Computed values

When Sr2SnS3 in C2/c, #15 is calculated with PET-MAD-S 1.6 (machine-learned potential), the formation energy is -1.81 eV per atom.
When BaCd2 in Imma is calculated with HSE12, the computed band gap is 0.00 eV.
When the (010) surface of La2IrPd in Amm2 (7.9 Å film) is calculated with r2SCAN meta-GGA, the surface energy is 1.10 J/m².
When Cl substituting for S (site 1 of 4) in Zr2TiVS8 in P-3m1 (1 in 24) is calculated with r2SCAN+D3(BJ), the lattice constant c is 22.97 Å and the mean distance from the doped site to its 3 nearest neighbours is 2.637 Å.
When a (11-20)-oriented surface of AuCu5Sn6 in R-3, #148 (7.2 Å film) is calculated with DFT (PBEsol) (remark: doubtful), the density of states within about 0.2 eV of the Fermi level is 0.591 states/eV per atom.
We ran WC on a (11-20)-oriented surface of Ga5PAs3Sb in R3m, #160 (8.1 Å film) (remark: doubtful: it includes the strain energy of another functional's geometry) and found that its surface energy is 0.62 J/m².
When CuAg3Cd2Sn2Se8 in C2, #5 is calculated with DFT (PBEsol), the density is 5.825 g/cm³, the mean distance to the nearest neighbour is 2.526 Å, the lattice constant a is 8.434 Å, the lattice constant b is 11.87 Å, the lattice constant c is 8.435 Å and the β of the conventional cell is 90.01 °.
We ran PET-OMat-S (machine-learned potential) on Sr3Ga4 in Immm and found that its bulk modulus is 31 GPa.